Calculated properties

formula	space group	system	functional	result
Na$_{3}$Li$_{3}$Sb$_{2}$	No. 156	-	PET-MAD-S 1.6 (machine-learned potential)	elastic stiffness constant C$_{44}$ 7.56 GPa
Pb2HfTiO6	P4/mmm	-	PBEsol	enthalpy of formation -2.52 eV atom⁻¹
B1 strontium monosulfide	-	+3% uniaxial strain along [001], other dimensions held	PBEsol	directional harmonic mean hole mass ⟨1/m$_{h}$*⟩⁻¹ 0.509 m0; E$_{strain}$ 7.942 meV atom⁻¹; stress along the uniaxial loading direction (positive for tension) 3.005 GPa
MnFe$_{2}$Cu$_{2}$In	No. 36	-	PBE	magnetization M 1.38 Bohr magnetons per atom
In$_{6}$Al$_{2}$P$_{7}$As	No. 156	-	r2SCAN+rVV10	directional harmonic mean hole mass ⟨1/m$_{h}$*⟩⁻¹ 0.264 m0
IrNi$_{3}$Si$_{4}$	No. 9	-	r2SCAN	a-axis length 6.526 angstrom; lattice constant b 10.59 angstrom; c lattice constant 6.678 angstrom; mass density 7.923 g/cc; mean nearest-neighbor separation 2.300 angstrom; lattice angle β of the conventional cell 119.2 degrees
Al$_{2}$PSb	No. 160	+2.4% shear strain between [1-100] and [11-20]	SevenNet-l3i5+D3(BJ) (machine-learned potential)	minimum optical phonon frequency ω$_{min}$ at the Γ point (imaginary modes negative) 78.57 cm-1
RuPdZnPb	No. 99	-1.6% biaxial strain in the (001) plane	PBE	D(E) averaged from about 0.2 eV below to about 0.2 eV above E$_{F}$ 0.489 states/eV per atom; mean Fermi speed 4.455 10⁵ m/s; mean biaxial stress (tension positive) -1.331 GPa